First-principles data

Within rev-vdW-DF2, Mo(110) with adsorbed AlO is found to have a closest Al(ads)–Mo(surf) contact of 2.65 Å, a closest O(ads)–Mo(surf) contact of 2.12 Å and an Al–O bond distance in the adsorbate of 1.91 Å.